r²SCAN gives C replacing Si at the (101) twin boundary in C54-phase TiSi2 (substituting for Si 1.2 Å from the boundary plane, one solute atom per 0.80 nm², with a the shortest axis and c the longest) (remark: not checked against measurements) a segregation energy from its most stable form, off the lattice sites beside an empty Si site, in bulk TiSi2 (negative if bound) of -0.42 eV.
r²SCAN gives C replacing Si at the N-terminated TiN(111)/C54 TiSi2(001) coincidence interface (substituting on the most compressed Si site, one solute atom per 1.38 nm², matched at 7:19 surface cells, rotated by 4.2°, TiN strained by -3.1% and -3.6%, with a the shortest axis and c the longest) (remark: not checked against measurements; an idealized interface, with no sites tried inside the TiN) a segregation energy from its most stable form, off the lattice sites beside an empty Si site, in bulk TiSi2 (negative if bound) of -1.43 eV.
r²SCAN predicts that C_Si at the coincidence-site interface between C54 TiSi2(001) and 3C-SiC(111) terminated by Si (substituting on the most compressed Si site, one solute atom per 0.59 nm², matched at 3:7 surface cells, rotated by 10.7°, SiC strained by 1.6% and 1%, with a the shortest axis and c the longest) (remark: not checked against measurements; an idealized interface, with no sites tried inside the SiC) has a segregation energy from its most stable form, off the lattice sites beside an empty Si site, in bulk TiSi2 (negative if bound) of -1.18 eV.